First-principles data

Q: What does r2SCAN give for substitutional Ga on the Zn site (GaZn) in ZnIn₂Se₄ (space group I4₁/amd) (1 in 4)?
A: The unit cell dimension a is 7.930 angstrom, the unit-cell parameter c is 11.19 angstrom, the average bond length at the dopant site (4 nearest neighbors) is 2.499 angstrom and the change in cell volume per atom is 0.966 %.

Task: estimate the r2SCAN result for Ti₃Ag₂Al (space group P4/mmm).
Answer: unit cell dimension a 2.856 angstrom, unit-cell parameter c 12.32 angstrom, ρ 6.385 g/cm^3, average nearest-neighbor distance 2.838 angstrom and average distance from Ag to its 13 nearest neighbors 2.981 angstrom

Q: What does r2SCAN give for substitutional Pd on the Ru site (PdRu) in YRuIrSi₂ (space group I4̄m2) (20% Pd)?
A: The unit cell dimension a is 4.096 angstrom, the unit-cell parameter c is 9.815 angstrom, the average bond length at the dopant site (4 nearest neighbors) is 2.459 angstrom and the change in cell volume per atom is 0.102 %.

Task: estimate the r2SCAN result for Ba₂SrPd (space group Immm).
Answer: unit cell dimension a 4.632 angstrom, lattice parameter b 6.156 angstrom, unit-cell parameter c 13.73 angstrom, ρ 3.976 g/cm^3, average nearest-neighbor distance 3.110 angstrom and smallest interatomic separation 3.078 angstrom